Computed values

Task: estimate the MS-PBEl result for Fe₂SrS₄ (No. 87).
Answer: magnetization M 0.0 μ_B/atom

Task: estimate the vdW-DF2 result for GeV₂S₄Se₂ (No. 164).
Answer: atomic volume 22 Å3/atom